Computed values

Mo-substitutional Pt in freestanding ML 2H-MoS2 by r2SCAN+rVV10 (remark: a lower bound, as the guest's own compounds aren't counted; not checked against measurements) → formation energy of the neutral defect under Mo-rich conditions, with μ_Pt referenced to fcc Pt 5.02 eV, formation energy of the neutral defect under S-rich conditions, with μ_Pt referenced to fcc Pt 2.25 eV